DFT results

r2SCAN gives the Ti-Co-Ga compound Ti3Co2Ga3 (P-62m) a shear modulus of 84.3 GPa, a Young's modulus of 212 GPa, a Poisson ratio of 0.26, a density of 6.87 g/cm³, a hydrostatic bulk modulus of 144 GPa and a universal anisotropy index of 0.12.